Computed values

* trigonal K₂NaAg₃(CN)₆ (P3̄1m): r²SCAN calculated density 2.70 g cm⁻³, energy above the convex hull of competing phases 208 meV atom⁻¹, cohesive energy (E_coh) 4.81 eV/atom
* orthorhombic SrMn₂O₄ (C222₁): r2SCAN+U+rVV10 calculated density 5.32 g cm⁻³
* ZrNi2Al3 (P6/mmm): GGA-PBE calculated density 5.38 g cm⁻³, energy above the convex hull of competing phases 60 meV atom⁻¹, cohesive energy (E_coh) 4.92 eV/atom, electronic density of states at the Fermi level N(EF) 0.41 per eV per atom
* tetragonal Ti₂Cu₃ (I4/mmm): r²SCAN calculated density 6.97 g cm⁻³, energy above the convex hull of competing phases 40 meV atom⁻¹, cohesive energy (E_coh) 4.31 eV/atom, electronic density of states at the Fermi level N(EF) 0.53 per eV per atom
* trigonal La₂PtI₂ (P3̄m1): GGA-PBE calculated density 6.21 g cm⁻³, cohesive energy (E_coh) 4.68 eV/atom, electronic density of states at the Fermi level N(EF) 0.24 per eV per atom
* hexagonal Tb₂HfB₆ (P6/mmm): GGA-PBE calculated density 9.06 g cm⁻³, energy above the convex hull of competing phases 12 meV atom⁻¹, electronic density of states at the Fermi level N(EF) 0.29 per eV per atom
* orthorhombic CsLuSI₂ (Pnma): GGA-PBE calculated density 4.85 g cm⁻³, energy above the convex hull of competing phases 47 meV atom⁻¹, cohesive energy (E_coh) 3.75 eV/atom
* BaAg2GeS4 (I222): r²SCAN calculated density 4.80 g cm⁻³, cohesive energy (E_coh) 3.85 eV/atom [experiment: BaAg2GeS4 (tetragonal, I-42m): density = 4.93 g/cm³ (calculated from X-ray cell)]
* tetragonal Cs₄Ba₃Mg₁₀P₁₀ (I4/mmm): LAK calculated density 3.46 g cm⁻³, energy above the convex hull of competing phases 34 meV atom⁻¹
* rhombohedral BaLaFe₂O₆ (R3̄): r²SCAN calculated density 6.64 g cm⁻³, energy above the convex hull of competing phases 10 meV atom⁻¹, cohesive energy (E_coh) 5.75 eV/atom, electronic density of states at the Fermi level N(EF) 0.05 per eV per atom
* double perovskite Ca₂CrOsO₆: r2SCAN+U calculated density 6.23 g cm⁻³, energy above the convex hull of competing phases -31 meV atom⁻¹
* orthorhombic CeMoSi (Pmmn): r²SCAN calculated density 7.08 g cm⁻³, energy above the convex hull of competing phases 57 meV atom⁻¹, cohesive energy (E_coh) 5.21 eV/atom, electronic density of states at the Fermi level N(EF) 1.15 per eV per atom
* FeVMoO7 (P-1): r2SCAN+U calculated density 2.86 g cm⁻³, energy above the convex hull of competing phases 35 meV atom⁻¹
* tetragonal CaLaNiO₄ (I4mm): r²SCAN calculated density 5.82 g cm⁻³, energy above the convex hull of competing phases 36 meV atom⁻¹, cohesive energy (E_coh) 5.81 eV/atom, electronic density of states at the Fermi level N(EF) 0.12 per eV per atom
* cubic CsTlCl₃ (Fm3̄m): r²SCAN calculated density 4.23 g cm⁻³, energy above the convex hull of competing phases 4 meV atom⁻¹, cohesive energy (E_coh) 2.90 eV/atom
* TlYCdTe3 (R3m): r2SCAN+rVV10 calculated density 6.34 g cm⁻³, energy above the convex hull of competing phases 24 meV atom⁻¹, cohesive energy (E_coh) 3.57 eV/atom
* hexagonal KPdPtZn₃ (P6̄m2): r²SCAN calculated density 7.89 g cm⁻³, energy above the convex hull of competing phases 76 meV atom⁻¹, cohesive energy (E_coh) 2.89 eV/atom, electronic density of states at the Fermi level N(EF) 0.31 per eV per atom
* tetragonal Ba₂ZrReO₆ (I4/mcm): r²SCAN calculated density 7.68 g cm⁻³, energy above the convex hull of competing phases 23 meV atom⁻¹, cohesive energy (E_coh) 6.38 eV/atom
* hexagonal PrPdSn (P6̄2m): GGA-PBE calculated density 8.51 g cm⁻³, energy above the convex hull of competing phases -85 meV atom⁻¹, electronic density of states at the Fermi level N(EF) 0.36 per eV per atom
* hexagonal KCuSe (P6₃/mmc): r²SCAN calculated density 4.18 g cm⁻³, energy above the convex hull of competing phases 10 meV atom⁻¹
* hexagonal Sc₃Ti₂Pt₃C (P6₃/mcm): r²SCAN calculated density 9.38 g cm⁻³, energy above the convex hull of competing phases 158 meV atom⁻¹, cohesive energy (E_coh) 6.11 eV/atom, electronic density of states at the Fermi level N(EF) 0.74 per eV per atom
* monoclinic Ba₂LuBiO₆ (C2/m): r²SCAN calculated density 8.09 g cm⁻³, energy above the convex hull of competing phases -98 meV atom⁻¹, cohesive energy (E_coh) 5.45 eV/atom
* trigonal MgFeO₂(OH) (P3̄m1): r2SCAN+rVV10 calculated density 3.67 g cm⁻³, energy above the convex hull of competing phases 66 meV atom⁻¹, cohesive energy (E_coh) 4.90 eV/atom
* monoclinic Hg₃Ga₄Se₉ (C2): r2SCAN+rVV10 calculated density 6.46 g cm⁻³, energy above the convex hull of competing phases 12 meV atom⁻¹, cohesive energy (E_coh) 2.96 eV/atom